Task: estimate the RPBE//rev-vdW-DF2 result for CH3CNCH3 adsorbed on Ru(10-11) (remark: the same calculation in rev-vdW-DF2 missed its lab check).
Answer: E_f [CH4(g)/NH3(g)/H2(g) reference] 2.83 eV

Task: estimate the RPBE//rev-vdW-DF2 result for CH3CO/Ir(211) (remark: the same calculation in rev-vdW-DF2 missed its lab check).
Answer: E_f [CH4(g)/H2O(g)/H2(g) reference] 1.63 eV

Task: estimate the HSE06 (relaxed in HSE06) result for the fluorine-on-oxygen substitutional defect in amorphous indium-gallium-zinc oxide (In:Ga:Zn molar ratio of 1:3:2) (at an O site originally bonded to Ga at 1.82 Å, Ga at 1.83 Å, Zn at 1.99 Å, Fermi level at the conduction band minimum, against ½F2 and ½O2) (remark: a learned potential made the glass; not checked against measurements; one site in one model).
Answer: formation energy at charge +1 0.13 eV

Q: What does HISS give for nitrogen substituting for oxygen in amorphous InGaZnO4 (at an O site originally bonded to Ga at 1.92 Å, Zn at 1.94 Å, Zn at 1.99 Å, Zn at 2.06 Å, Fermi level at the conduction band minimum, against ½N2 and ½O2) (remark: a learned potential made the glass; not checked against measurements, and a related check on crystals missed; one site in one model)?
A: The formation energy at charge +1 is 6.54 eV and the formation energy at charge -1 is 3.33 eV.

Task: estimate the HSE06 (relaxed in HSE06) result for O at an interstitial site in amorphous In-Ga-Zn oxide (In:Ga:Zn = 3:1:1 at. ratio) (at a site where it rests at charge 0 as a peroxide ion, with O bonded to In at 2.11 Å, In at 2.11 Å, and O bonded to Zn at 2.06 Å, In at 2.15 Å, Fermi level at the conduction band minimum, against ½O2) (remark: a learned potential made the glass; not checked against measurements, and a related check on crystals missed; one site in one model).
Answer: formation energy at charge 0 0.74 eV and formation energy at charge -2 -0.92 eV

Q: What does rev-vdW-DF2 give for MoCp(CO)2 adsorbed on Mo(110) precovered with 11.4 O per nm² (1.75 nm² cell) (remark: this method missed its lab check on clean surfaces; the layer has a lower arrangement that the search missed)?
A: The E_form using solid Mo and CH4, H2O and H2 gases as references is 6.60 eV and the adsorption energy penalty vs. the clean surface (positive = weaker binding) is 1.72 eV.

Q: What does DD-PBE0 give for the nitrogen-on-oxygen substitutional defect in amorphous indium-gallium-zinc oxide (In:Ga:Zn molar ratio of 1:1:4) (at an O site originally bonded to Ga at 1.82 Å, Zn at 1.90 Å, Zn at 1.94 Å, Fermi level at the conduction band minimum, against ½N2 and ½O2) (remark: a learned potential made the glass; not checked against measurements, and a related check on crystals missed; one site in one model)?
A: The formation energy at charge +1 is 5.80 eV and the formation energy at charge -1 is 3.64 eV.

Q: What does HISS give for Cl on O's site in amorphous In-Zn oxide (In:Zn = 5:1) (at an O site originally bonded to Zn at 1.90 Å, In at 2.09 Å, In at 2.22 Å, Fermi level at the conduction band minimum, against ½Cl2 and ½O2) (remark: a learned potential made the glass; not checked against measurements; one site in one model)?
A: The formation energy at charge +1 is 1.10 eV.

Task: estimate the r²SCAN result for nitrogen vacancy near the interface of silicon (001) with Si4O5N2 (0.4 Å into the amorphous Si4O5N2 from interface 1, at a site bonded to 3 Si, Fermi level at the VBM of Si, against N2 molecules) (remark: one site in one model; the defect moves or rebonds away from this site; not checked against measurements).
Answer: formation energy of the defect with charge q = +1 3.28 eV

Q: What does r²SCAN+rVV10//rev-vdW-DF2 give for the CNH2 adsorbate on the Si/Ti-terminated Ti5Si3(0001) facet (remark: the same calculation in rev-vdW-DF2 missed its lab check; run without spin, with rev-vdW-DF2's change with spin added; the program warned about an electronic state)?
A: The E_f [CH4(g)/NH3(g)/H2(g) reference] is 0.35 eV.

Q: What does RPBE//rev-vdW-DF2 give for the CCCC adsorbate on the Al/Co-terminated CoAl(110) facet (remark: the same calculation in rev-vdW-DF2 missed its lab check)?
A: The E_f (vs. CH4(g), H2(g)) is 7.73 eV.

Task: estimate the optB88-vdW//rev-vdW-DF2 result for Ru(cyclo[CH2CHCHCHCHCH]) adsorbed on Al-terminated RuAl(100) (remark: the same calculation in rev-vdW-DF2 missed its lab check).
Answer: E_f [reference phases: Ru(s), CH4(g), H2(g)] 5.77 eV

Q: What does RPBE//rev-vdW-DF2 give for AlClI3 on the Al-terminated (001) surface of θ-phase CuAl2 (remark: the same calculation in rev-vdW-DF2 missed its lab check; an adsorbate has partly split; some starts fell apart, so it may be short-lived)?
A: The E_form using solid Al and HCl, HI and H2 gases as references is -4.96 eV.

Q: What does optB88-vdW//rev-vdW-DF2 give for the CH3CH(CH3)N adsorbate on the Al/Ni-terminated NiAl(110) facet (remark: the same calculation in rev-vdW-DF2 missed its lab check)?
A: The E_f [CH4(g)/NH3(g)/H2(g) reference] is 1.32 eV.

Task: estimate the RPBE//rev-vdW-DF2 result for BHCl adsorbed on Cu(111) (remark: the same calculation in rev-vdW-DF2 missed its lab check).
Answer: E_f [BH3(g)/HCl(g)/H2(g) reference] -0.85 eV

Q: What does r²SCAN give for a neutral Co vacancy in CoSi2 (space group Fm-3m) (rich limits set by the pure elements or spontaneous vacancies, ignoring other compounds) (remark: not checked against measurements)?
A: The formation energy under Co-rich conditions is 2.06 eV and the formation energy under Si-rich conditions is 0.83 eV.

Q: What does r²SCAN+rVV10//rev-vdW-DF2 give for AlBr2 adsorbed on the Al-terminated Al3Ta(110) surface (remark: the same calculation in rev-vdW-DF2 missed its lab check)?
A: The E_f [reference phases: Al(s), HBr(g), H2(g)] is -3.51 eV.

Q: What does HSE06 give for F on O's site in amorphous In-Ga-Zn oxide (In:Ga:Zn = 1:3:6) (at an O site originally bonded to Zn at 1.92 Å, Zn at 1.97 Å, Ga at 2.03 Å, In at 2.23 Å, Fermi level at the conduction band minimum, against ½F2 and ½O2) (remark: a learned potential made the glass; not checked against measurements; one site in one model; a lower form of another sort isn't counted)?
A: The formation energy at charge +1 is -0.42 eV.

Q: What does HSE06 give for an O vacancy close to the interface of polar 4H-SiC surfaces with nitrided SiO2 (0.9 Å into the amorphous SiO2 from interface 1, the Si face, (0001), of 4H-SiC against nitrided SiO2, at a site bonded to 2 Si, Fermi level at the VBM of 4H-SiC, against O2 molecules) (remark: one site in one model; not checked against measurements)?
A: The formation energy of the defect with charge q = +2 is 4.77 eV, the formation energy of the defect with charge q = +1 is 5.22 eV and the formation energy of the defect with charge q = 0 is 5.26 eV.

Q: What does optB88-vdW//rev-vdW-DF2 give for HCO adsorbed on Rh(111) with an C precoverage of 4.0 nm⁻² (1.01 nm² cell) (remark: the same calculation in rev-vdW-DF2 missed its lab check on clean surfaces)?
A: The E_f [CH4(g)/H2O(g)/H2(g) reference] is 1.39 eV.

Q: What does RPBE//rev-vdW-DF2 give for TiHF3 adsorbed on Al-terminated γ-TiAl(110) (remark: the same calculation in rev-vdW-DF2 missed its lab check)?
A: The E_f [reference phases: Ti(s), HF(g), H2(g)] is -5.71 eV.

Task: estimate the r²SCAN+rVV10//rev-vdW-DF2 result for SiI2N(C(CH3)(NCH3))(CH3) on NiSi2(111) with Si termination (remark: the same calculation in rev-vdW-DF2 missed its lab check).
Answer: formation energy relative to CH4(g), NH3(g), SiH4(g), HI(g) and H2(g) 1.40 eV

Task: estimate the optB88-vdW//rev-vdW-DF2 result for Ti(CH3CH(CH2)O) adsorbed on Si/Ti-terminated C54-TiSi2(131) (axes a < b < c) (remark: the same calculation in rev-vdW-DF2 missed its lab check).
Answer: E_form using solid Ti and CH4, H2O and H2 gases as references 0.26 eV

Q: What does rev-vdW-DF2 give for CCCCC on Si-terminated RhSi(011) in the MnP structure, indexed with b < a < c (remark: this method missed its lab check)?
A: The E_f (vs. CH4(g), H2(g)) is 10.21 eV.

Task: estimate the HISS result for the Cl_O defect in a-In-Ga-O (In/Ga = 2/1) (at an O site originally bonded to Ga at 1.85 Å, In at 2.17 Å, In at 2.18 Å, Ga at 2.23 Å, Fermi level at the conduction band minimum, against ½Cl2 and ½O2) (remark: a learned potential made the glass; not checked against measurements; one site in one model).
Answer: formation energy at charge +1 2.25 eV and formation energy at charge -1 3.53 eV

Q: What does r²SCAN+rVV10//rev-vdW-DF2 give for the surface ring cyclo[CCCHCHCH] on Si-terminated PtSi(011) (in the setting with b < a < c) (remark: the same calculation in rev-vdW-DF2 missed its lab check)?
A: The E_f (vs. CH4(g), H2(g)) is 6.65 eV.

Task: estimate the HISS result for self-trapped holes (a peroxide at charge +2) in amorphous Ga-Zn oxide (Ga:Zn = 1:1) (on atoms within a few Å of an O site at the top of the valence band, originally bonded to Zn at 1.91 Å, Zn at 1.99 Å, Zn at 2.02 Å, Zn at 2.05 Å, Fermi level at the conduction band minimum, against the perfect film) (remark: a learned potential made the glass; not checked against measurements, and a related check on crystals missed; one site in one model).
Answer: formation energy at charge +2 5.80 eV

Task: estimate the r²SCAN result for an N vacancy near the interface of SiO2 on Si3N4 (1.1 Å into the amorphous SiO2 from interface 1, at a site bonded to 3 Si, Fermi level at the VBM of amorphous Si3N4, against N2 molecules) (remark: one site in one model; the defect moves or rebonds away from this site; probably a metastable form; not converged with the cell's size; not checked against measurements).
Answer: formation energy of the defect with charge q = -1 5.08 eV

Q: What does optB88-vdW//rev-vdW-DF2 give for SiClI* on Si-terminated t-WSi2(112) (remark: the same calculation in rev-vdW-DF2 missed its lab check)?
A: The E_f (vs. HCl(g), SiH4(g), HI(g), H2(g)) is -2.49 eV.

Task: estimate the HISS result for interstitial Cl in amorphous Ga2O3 (at a site where it rests at charge -1 as a chloride ion, with Cl bonded to Ga at 2.30 Å, Fermi level at the conduction band minimum, against ½Cl2) (remark: a learned potential made the glass; not checked against measurements; one site in one model).
Answer: formation energy at charge -1 -1.60 eV

Task: estimate the rev-vdW-DF2 result for Mo((CH3)3CN)2(CH3NCH2)(N(CH3)2) adsorbed on Mo/N-terminated β-Mo2N(001) (remark: this method missed its lab check; the program warned about an electronic state).
Answer: E_form using solid Mo and CH4, NH3 and H2 gases as references 5.43 eV

Q: What does r²SCAN give for N on O's site in amorphous In-Ga-Zn oxide (In:Ga:Zn = 1:2:1) (at an O site originally bonded to Ga at 1.85 Å, Ga at 1.86 Å, In at 2.22 Å, Fermi level at the conduction band minimum, against ½N2 and ½O2) (remark: a learned potential made the glass; not checked against measurements, and a related check on crystals missed; one site in one model; includes a lasting rearrangement of the glass)?
A: The formation energy at charge +1 is 5.54 eV and the formation energy at charge -1 is 4.11 eV.